With DFT-PBEsol, we obtain for the band of the Ge-H stretch of GeH bonded to Ge and two Si (one mode per cell) at the reacting site after the step PH3(g) → PH2* + H* (at two bonded surface atoms (bare Ge and bare Ge)) on otherwise hydrogen-terminated Si(110) surface (1.3 nm² per periodic cell) (remark: the product may have lower forms) an average length of the stretching bonds of 1.549 angstrom.
Calculations on a Zn atom (with a share of the trapped electrons; neighbours O at 2.05, 2.05 and 2.09 Å; nearest metal Ga at 2.54 Å; 2.11 Å from the defect) at an O vacancy holding one H (charge -1; as H on metal; the missing O was bonded to 2 Ga and 2 Zn; nearest metals Ga at 1.8 Å, Zn at 2.1 Å, Zn at 2.1 Å, Ga at 2.4 Å and Ga at 3.3 Å) in a-GaZnO (Ga:Zn = 2:1) with LAK ΔSCF on r2SCAN geometries (remark: not checked against measurements; a learned potential made the glass; metals trap two of the electrons; includes a lasting rearrangement of the glass; without the cell's charged background, about 0.2 eV higher per unit of positive charge) yield a Zn 2p XPS binding energy shift vs. the mean over Zn atoms in the defect-free film of -0.01 eV.
Calculations on the decomposition of surface-bound CH3CH to surface-bound CH2CH and hydrogen adatom on Rh(100) with r2SCAN+rVV10//rev-vdW-DF2 (remark: not checked against measurements) yield a reaction energy E_rxn, non-interacting separate adsorbates of -0.37 eV.
Calculations on a supported Pd_6 cluster on W(110) with a half-monolayer (2×1) adlayer of O in 3-fold hollows (not reacted with the substrate) with r2SCAN+rVV10 (remark: this method missed its lab check; a larger cell may hold a lower, longer shape; the flat form isn't level) yield an E(heaped or upright) − E(flat-lying) of 1.29 eV.
With optB88-vdW//rev-vdW-DF2, we obtain for the loss of one H atom from adsorbed NH3 to the Mo(110) surface, leaving NH2* and H*, at a CH2CHCHCH2 precoverage of 1.8 per nm² (slab cell with a surface area of 1.12 nm²) (remark: the same calculation in rev-vdW-DF2 missed its lab check on clean surfaces' barriers; the layer has a lower arrangement that the search missed) an activation energy from the adsorbed reactant of 0.77 eV, an activation barrier for the back reaction starting from separately adsorbed products of 1.85 eV and a change in transition-state energy from the clean surface, with both energies relative to the gas of 0.12 eV.
Calculations on an S atom (bonded to 3 Mo at 2.38 to 2.39 Å; 3.1 Å from the defect's centre; 1.6 Å into the monolayer MoS2 from the interface) at S on O's site (charge 0; 1.0 Å into the amorphous Al2O3 from the interface) in a stack of amorphous Al2O3 on single-layer MoS2 with r2SCAN ΔSCF on HSE06+D3(BJ) geometries (remark: atoms' shifts narrowly missed their lab check; one small model of the interface) yield a S 2p core-level binding energy shift, referenced to the mean line inside monolayer MoS2 without the defect of -0.05 eV.
With ωB97X-D3(BJ), we obtain for gaseous GeH2(CH3)2 an electric dipole magnitude of 0.74 D.
With r2SCAN+rVV10 on rescaled r2SCAN geometries, we obtain for B at a vacancy trap on the Si sublattice of Mo3Si (trimolybdenum silicide) [Pm-3n, no. 223] (remark: not checked against measurements) a log10 of the vacancy concentration per host atom required to trap 50% of the B at 100 °C of -74.1, a log10 of the vacancy concentration per host atom required to trap 50% of the B at 400 °C of -41.2 and a log10 of the vacancy concentration per host atom required to trap 50% of the B at 800 °C of -25.9.
With RPBE on rescaled r2SCAN geometries, we obtain for interstitial argon (Ar_i) diffusion in CoAl (cobalt monoaluminide) [Pm-3m, no. 221] (remark: not checked against measurements; run without spin, though r2SCAN would give the crystal moments; the small cell strains the interstitial, raising its energy; the small cell strains the saddle, raising its energy) a classical energy barrier to three-dimensional migration (no ZPE) of 0.26 eV and an energy barrier to diffusion in 3D with zero-point vibrational energy from r2SCAN of 0.24 eV.
Calculations on the reaction Ru(C2H5)Cp(CO)2* → Ru(CH3CH)Cp(CO)2* + H* on Ru(0001) precovered with 10.1 O per nm² (1.59 nm² cell) with rev-vdW-DF2 (remark: this method missed its lab check on clean surfaces' barriers; the barrier may be too high, as the path starts above the reactants' lowest state; any barrier to entering the layer is left out) yield a TS energy vs. gas-phase reactant of 0.02 eV.
Calculations on Ti on Hf's site in HfO2 [Pca21] (charge -1, spin 1/2, about C1 symmetry, nucleus: Ti with 7 O at 2.03 to 2.39 Å, part of the defect and with the most spin) with DD-PBE0 on HSE06 geometries (remark: transition-metal guests' couplings missed their lab check; much of the isotropic part may be the PAW potential's error; the electron may be partly the host's own; the orbital term is left out, and may be large) yield an isotropic HFCC of titanium-47 of 43.2 MHz.
Calculations on erbium substituting for zinc (Er_Zn) in ZnInGaO4 (IGZO) [R3m, no. 160] (modeled as ordered, q = +1 defects at 1E20/cm³, no phonon scattering by electrons or holes) with PBEsol (partly with r2SCAN force constants) + T-matrix and Boltzmann transport (remark: the same calculation in r2SCAN missed its lab check on dopants that give free carriers; the defect's scattering is probably a little low; the real, disordered material conducts heat much less well) yield a ⟨τph-def⁻¹⟩ at 0.5 THz of 0.058 ns⁻¹, a ⟨τph-def⁻¹⟩ at 1 THz of 1.4 ns⁻¹, a ⟨τph-def⁻¹⟩ at 1.5 THz of 18 ns⁻¹ and a ⟨τph-def⁻¹⟩ at 2 THz of 89 ns⁻¹.
With r2SCAN+rVV10, we obtain for the reaction O-Cr(C5H5)* + H2O → O-Cr(OH)* + CpH (co-reactant's ligand exchange; following O-H* + CrCp2 → O-Cr(C5H5)* + CpH; the grafted Cr is bonded to one O and one OH of the surface) on low-cristobalite SiO2(101) with 4.9 single silanol groups per square nanometre (in-plane supercell area 1.63 nm²) (remark: not checked against measurements) an energy of adsorption before reaction, with negative values for bound states of -0.89 eV, an energy of the separated products relative to the separated reactants of 0.72 eV, a reaction energy from separated reactants to adsorbed products, before desorption of -0.60 eV and an E_des (product) of 1.32 eV.
With RPBE, we obtain for a Ga dangling bond with two As and one O back-bond near the Al2O3/cation-terminated In0.5Ga0.5As(001) interface (0.5 Å into the In0.5Ga0.5As from interface 2, the lower cation-terminated (001) face of In0.5Ga0.5As against Al2O3, total charge 0, reaction: Ga-H + NH3 → Ga-NH2 + H2) (remark: one path at one site in one model; not checked against measurements) a forward energy barrier of 1.29 eV, a reverse energy barrier of 1.20 eV and a reaction energy of 0.09 eV.
Calculations on α-In2Se3-structured In2S3 bilayer, face to face through the fourfold sides, AcBbA BcCaB → AcBbA CaAbC sliding (layers pressed together at 1 GPa, registry given from bottom to top, anions as capital letters) with optB86b-vdW (remark: not checked against measurements) yield a 2D elastic stiffness constant C11 of the monolayer of 78.9 N/m and a 2D elastic stiffness constant C12 of the monolayer of 28.6 N/m.
With DFT (r2SCAN), we obtain for a Ga atom (bonded to 4 O; 3.60 Å from the defect) at an O vacancy (charge 0; the missing O was bonded to 2 Ga and 1 Zn; nearest metals Ga at 1.6 Å, Ga at 1.8 Å, Zn at 2.5 Å, Zn at 3.0 Å and Zn at 3.4 Å) in a-GaZnO (Ga:Zn = 1:5) (remark: not checked against measurements; a learned potential made the glass; with the core hole its sign may differ) an initial-state contribution to the Ga 1s binding energy shift from the average over Ga atoms in the defect-free film of 0.01 eV and an initial-state Ga 1s core-level binding energy shift relative to the same atom in the defect-free structure of -0.02 eV.